{"compound": "AgPdSrGe2", "space_group": "I-4m2", "method": "r2SCAN meta-GGA", "unscreened Drude plasma energy [eV]": 5.41, "minimum principal-axis bare plasma energy ħω_p,min [eV]": 4.82, "energy of the lowest plasmon mode [eV]": 13.39, "quasi-static Q_LSPR (−ε1/ε2) at 633 nm": 0.33, "percentage of solar radiation absorbed by an opaque slab [%]": 43, "T_lum (film thickness 10 nm) [%]": 50}
{"compound": "RhFe4", "space_group": "I4/m", "method": "r2SCAN meta-GGA", "position of the reflectivity dip [nm]": 400, "reflectance at the dip minimum [%]": 51}
{"compound": "KCuGa2Cl8", "space_group": "P-3", "method": "r2SCAN+rVV10 shifted to the HSE06 gap", "refractive index extrapolated to infinite wavelength": 1.77, "high-frequency dielectric constant": 3.13, "refractive index at 589 nm": 1.80, "birefringence Δn at long wavelengths": 0.013, "Δn at 589 nm": 0.015, "V-number": 33}
{"compound": "Al2AuBaSi", "space_group": "I4mm", "method": "r2SCAN meta-GGA", "free-carrier plasma frequency [eV]": 3.89, "root mean square (RMS) electron velocity on the Fermi surface [×10⁵ m/s]": 6.64, "product of resistivity and mean free path [×10⁻¹⁶ Ω m²]": 22.8, "smallest principal plasma frequency [eV]": 2.36, "ħω_p (max) [eV]": 4.46, "resistivity–mean free path product along the best axis [×10⁻¹⁶ Ω m²]": 17.8}
{"compound": "Rh5MnTi4", "space_group": "P4/mmm", "method": "r2SCAN meta-GGA", "principal EFG component Vzz at the Mn site [×10²¹ V/m²]": 0.52, "EFG asymmetry (Mn)": 0.00, "magnitude of the Mn quadrupole coupling constant [MHz]": 4.17, "highest ν_NQR(Mn) [MHz]": 1.25}
{"compound": "Zn4PtCa", "space_group": "F-43m", "method": "r2SCAN meta-GGA", "platinum 5d occupation number per atom": 9.3, "barycentre of the filled part of the Pt 5d band referenced to the valence band edge Ev [eV]": -3.43, "zinc 3d occupation number per atom": 10, "barycentre of the filled part of the Zn 3d band referenced to the valence band edge Ev [eV]": -8.17}
{"compound": "BiK3S3", "space_group": "P213", "method": "r2SCAN+rVV10", "bulk-to-shear modulus ratio": 1.69, "longitudinal acoustic velocity [km s⁻¹]": 3.16, "vt [km s⁻¹]": 1.82, "average elastic wave velocity vm [km s⁻¹]": 2.02, "Debye temperature θD [K]": 195, "minimum lattice contribution to the thermal conductivity [W m⁻¹ K⁻¹]": 0.40}
{"compound": "LiK2BO3", "space_group": "C2", "method": "HSE06 hybrid DFT", "computed direct gap Eg^dir [eV]": 5.54, "bandgap calculated with spin–orbit coupling (SOC) [eV]": 5.52}